{"formula": "Pb2 S1 Se5 Sn4", "sg": "#8", "case": "-1% uniaxial strain along [001]", "xc": "DFT (PBE)", "theoretical band gap Eg [eV]": 0.28}